Computed values

freestanding (100)-oriented Hf0.5Zr0.5O2 thin film 2 cation layers thick, cut from the ferroelectric orthorhombic Pca2_1 phase, polar axis c, Hf and Zr in alternate planes, in-plane lattice relaxed, with areas as cut, bare, faces named by its polarization as cut
functional: r²SCAN+rVV10
remark: not checked against measurements; the film left that phase as it relaxed, and what it became depends on the search
surface excess energy per unit area relative to the parent crystal, averaged over both sides: 1.067 J m⁻²
total energy relative to the bulk m-phase (P21/c): 888.0 meV per cation
E_vac(P+ face) − E_vac(P− face): 0.00 eV

substrate-free HfO2 film 4 cation layers thick, cut parallel to the (112) plane of the tetragonal P42/nmc crystal, indexed on a 3.6 × 3.6 × 5.2 Å cell, bare
functional: HSE06 on r²SCAN+rVV10 geometries
remark: not checked against measurements; the film left that phase as it relaxed, and what it became depends on the search
surface excess energy per unit area relative to the parent crystal, averaged over both sides: 1.351 J m⁻²
total energy relative to the bulk m-phase (P21/c): 921.1 meV per cation
magnitude of the vacuum-level offset between the two faces: 0.00 eV

freestanding (101)-oriented ZrO2 thin film 8 cation layers thick, cut from the ferroelectric orthorhombic Pca2_1 phase, polar axis c, with 1 × (O²⁻ added on the positive face and O²⁻ taken off on the negative face) per 37 Å² cell
functional: HSE06 on r²SCAN+rVV10 geometries
remark: not checked against measurements; includes the effect of the field from its faces' net charge
surface excess energy per unit area relative to the parent crystal, averaged over both sides: 1.701 J m⁻²
total energy relative to the bulk m-phase (P21/c): 554.8 meV per cation
ΔE per added surface charge pair vs. the bare slab (ΔE < 0 is favorable): -0.356 eV